Computed values

| Crystal | Space group | Case | Functional | Remark | Result |
|---|---|---|---|---|---|
| monoclinic Mg16Ga7AlP8N32 | Cm | - | r2SCANh | - | cell volume per atom 10.9 Å^3/atom |
| orthorhombic Ba4FeTaO8 | Cmmm | - | r2SCAN | - | K_0 109 GPa |
| olivine-type LiNiPO4 | - | - | r2SCAN+rVV10 | - | modulus of rigidity 70 GPa; Young's modulus E 176 GPa |
| tetragonal Ti4NbIn3 | P4/mmm | - | r2SCAN | - | heat of formation -0.25 eV per atom |
| Mg8Hg7PbSi16As32 | I-4 | - | HSEsol | - | calculated band gap with SOC 0.54 eV; density ρ 5.17 g/cm^3; energy above the lowest-energy combination of other phases 17 meV atom⁻¹ |
| ZrNbB2 | Amm2 | - | r2SCAN+rVV10 | - | K_0 222 GPa |
| orthorhombic KZr2Te6 | Immm | - | r2SCAN+rVV10 | - | magnetization M 0.00 Bohr magnetons per atom |
| tetragonal La2Pd4GaGe3 | P4mm | (103) slab | r2SCAN | on the second side of (103), S next to La, H to Ga, La and Pd | E_ads(dissociated H2S, adjacent fragments, r2SCAN) -1.70 eV |